We ran ωB97M-V//ωB97X-D3(BJ) on gaseous NBr2⁺ (cation of: nitrogen dibromide) and found that its ground-state spin multiplicity is 1.

When gaseous IrF⁻ (anion of: iridium monofluoride) is calculated with ωB97M-V//ωB97X-D3(BJ), the ground-state spin multiplicity is 4.

We ran ωB97M-V//ωB97X-D3(BJ) on gaseous Mo(CH3N(CH3)NH)Cl4 and found that its ground-state spin multiplicity is 2.

We ran ωB97M-V//ωB97X-D3(BJ) on gaseous CoBr(CO)2⁺ (cation of: bromodicarbonylcobalt) and found that its ground-state spin multiplicity is 4.

When gaseous Ru(dmbd)⁺ (cation of: (2,3-dimethylbutadiene)ruthenium) is calculated with ωB97M-V//ωB97X-D3(BJ), the ground-state spin multiplicity is 2.

We ran ωB97M-V//ωB97X-D3(BJ) on gaseous TaBr2⁺ (cation of: tantalum dibromide) and found that its ground-state spin multiplicity is 3.

We ran ωB97M-V//ωB97X-D3(BJ) on gaseous CF3O⁺ (much stretched, cation of: trifluoromethoxy radical) (remark: DFT may falsely share the charge between the ion's pieces) and found that its ground-state spin multiplicity is 3.

We ran ωB97M-V//ωB97X-D3(BJ) on gaseous NiCp2⁺ (cation of: bis(cyclopentadienyl)nickel) (remark: a structure keeps a stray imaginary mode) and found that its ground-state spin multiplicity is 2.

When gaseous CF2I⁻ (anion of: difluoroiodomethyl radical) is calculated with ωB97M-V//ωB97X-D3(BJ), the ground-state spin multiplicity is 1.

We ran ωB97M-V//ωB97X-D3(BJ) on gaseous PdS⁺ (cation of: palladium monosulfide) and found that its ground-state spin multiplicity is 4.

We ran ωB97M-V//ωB97X-D3(BJ) on gaseous RuH2(CO)2⁻ (anion of: dicarbonyldihydridoruthenium) and found that its ground-state spin multiplicity is 2.

When gaseous ReCl⁺ (cation of: rhenium monochloride) is calculated with ωB97M-V//ωB97X-D3(BJ), the ground-state spin multiplicity is 6.

When gaseous Sc(NH2)⁻ (anion of: amidoscandium) is calculated with ωB97M-V//ωB97X-D3(BJ), the ground-state spin multiplicity is 2.

We ran ωB97M-V//PBE0-D3(BJ) on gaseous MnCl and found that its ground-state spin multiplicity is 7.

We ran ωB97M-V//ωB97X-D3(BJ) on gaseous MoOCl2 and found that its ground-state spin multiplicity is 3.

We ran ωB97M-V//ωB97X-D3(BJ) on gaseous SiF2I⁺ (cation of: difluoroiodosilyl radical) and found that its ground-state spin multiplicity is 1.